First-principles data

PdCo2RuGe2 (space group P-6m2) was studied in LDA, where its density of states within about 0.2 eV of the Fermi energy equals 0.997 states/eV per atom, its largest single-site spin moment (m_max) equals 0.000 Bohr magnetons and its spin polarization around the Fermi energy equals -38.63 %.